Calculated properties

Task: estimate the DFT-LDA result for GeSi5C2 [Amm2].
Answer: computed energy gap 0.00 eV

Task: estimate the GGA-PBEsol result for LuZrGe [P4/nmm].
Answer: computed energy gap 0.00 eV

Q: What does HSE12 give for A15 Fe [Pm3̄n]?
A: The computed energy gap is 0.00 eV.
Experimentally, Fe (Im-3m) has a band gap of 0 eV (a metal, no gap).

Task: estimate the GGA-PBEsol result for K₃InBr₄ [I4/mmm] (+3.6% biaxial strain in the (001) plane, other dimensions held).
Answer: computed energy gap 2.47 eV

Q: What does HISS give for ZrPt8 [I4/mmm]?
A: The computed energy gap is 0.00 eV.

Task: estimate the vdW-DF-cx result for WMoRuPt [Pmmm].
Answer: computed energy gap 0.00 eV

Task: estimate the DFT-LDA result for Si₂CGe [Fmm2] (-2.4% uniaxial strain along [001]).
Answer: computed energy gap 0.00 eV

Task: estimate the DD-r2SCANH+SOC result for BaSe₂ [C2/c].
Answer: computed energy gap 1.98 eV

Q: What does HSE06+D3 give for BiTeF [P3m1] (+0.8% uniaxial strain along [11-20])?
A: The computed energy gap is 1.67 eV.

Q: What does HSE give for Ag₂Zn₂AlGaS₆ [P1]?
A: The computed energy gap is 2.13 eV.

Q: What does HSE give for Mg₃ZnSe₃Te [Pm] (on the lattice of Cd3ZnSe3Te)?
A: The computed energy gap is 2.53 eV.

Task: estimate the r²SCAN result for NbAsS [Immm] (on the lattice of NbPS).
Answer: computed energy gap 0.00 eV

Q: What does HSE give for Hf₄AlB₂Te [P6̄m2]?
A: The computed energy gap is 0.00 eV.

Task: estimate the HSE result for LiIBr₂ [P6₃/mmc] (+2% uniaxial strain along [1-100], other dimensions held).
Answer: computed energy gap 1.80 eV

Task: estimate the r2SCAN+D3(BJ) result for TiPt₂Se₅Te [Cm] (at 3 GPa).
Answer: computed energy gap 0.00 eV

Q: What does DFT-LDA give for SrBi₂S₄ [R3̄m]?
A: The computed energy gap is 0.77 eV.